Simulation summary

The C_N defect in a sheet of TiNI (sublattice concentration 1/8) was studied in DFT-LDA, where its vacuum work function equals 5.48 eV.
Within r2SCAN meta-GGA, a two-dimensional (2D) nanosheet of WNbTe4 is found to have a vacuum work function of 5.04 eV.